Calculated properties

Hf3IrCu2Al3 (P-62m, hexagonal), 12 GPa / LDA / density of states within about 0.2 eV of the Fermi energy: 0.687 states/eV per atom
TiBr2Cl (Amm2, orthorhombic), keeping the ZrBr2Cl lattice / HSE06+D3 / mean NN distance: 2.487 Å / ⟨d⟩ from the Ti site to its 8 NNs: 2.674 Å